Computed values

Calculations on a neutral Au-on-Mn antisite defect in tetragonal NbMnAu2 in P4/mmm, #123 (32 atoms per supercell, pure elements as reference) with SevenNet-l3i5 (machine-learned potential) yield a defect formation energy of -1.6 eV.
Calculations on Al incorporated on the Zn sublattice in hexagonal NaZnP in P6_3/mmc, #194 (1 out of 8) with r2SCAN (remark: doubtful: the moment doesn't fit the electron count, so bands are partly filled on this k-mesh) yield a total spin magnetic moment of the cell of 0.778 μB and a largest atomic spin magnetic moment of 0.100 μB.
Calculations on a neutral Cr vacancy in Cr2RhN in P-6m2 (36-atom cell, from the pure elements) with MACE-MPA-0 (machine-learned potential) yield a defect formation energy of 1.4 eV.
Calculations on a neutral Ge-on-Si antisite defect (next to 1 Ge and 3 Sn) in monoclinic ordered Sn0.5Ge0.25Si0.25 in Pm, #6 (24 atoms per supercell, pure elements as reference) with r2SCAN yield a defect formation energy of -0.2 eV.
Calculations on orthorhombic Cs2CdTe2 in Ibam, #72 with DD-r2SCANH yield a calculated band gap E_g of 3.4 eV.
Calculations on tetragonal TiV3 in P4/nmm, #129 with HSE06 yield a calculated band gap E_g of 0.0 eV.
Calculations on trigonal Pd2NiTe6 in P-31m, #162 with HSE06 (remark: doubtful: it includes the strain energy of another functional's geometry) yield an E_f of -0.4 eV/atom.
Calculations on CsRbTlBi in Imm2 with PBEsol yield a shear modulus (VRH average) of 6.46 GPa, a Young's modulus (Voigt–Reuss–Hill average) of 16.48 GPa, a polycrystalline Poisson's ratio ν (Hill average) of 0.276, a longitudinal acoustic velocity (polycrystalline average) of 1.850 km s⁻¹, an isotropic aggregate V_S of 1.029 km s⁻¹ and a Debye temperature (elastic) of 97.37 K.
With sX-LDA, we obtain for a (11-20)-oriented film of KIrS2 (thickness: approx. 11 Å, indexing: ordered cell) an EA of 3.0 eV.
With MACE-MPA-0+D3(BJ) (machine-learned potential), we obtain for P substituting for S (site 1 of 3) in Cd2Zn4S3Se3 in P3m1 (1 in 12) an energy of substitution of 1.4 eV.
Calculations on trigonal ZrTa3W8 in P3m1, #156 with HSE06 yield an E_f of 0.0 eV/atom.
Calculations on a neutral Ti-on-Mo antisite (site 2 of 3) in TiMo3Te8 in Pmm2 (24-atom cell, from the pure elements) with r2SCAN+rVV10+SOC (remark: doubtful: it includes the strain energy of another functional's geometry) yield a defect formation energy of -0.7 eV.